With r2SCAN+U+V (U and V by linear response), we obtain for NbTe2I2 (space group P-1) (element: Nb) a maximum atomic moment m_max within r²SCAN+U+V of 0.00 μB.